Mg2O7Ta2 in No. 12; HSE06; theoretical minimum direct energy gap: 5.668 eV
Ba2SSe in No. 166; HISS+SOC; theoretical minimum direct energy gap: 3.223 eV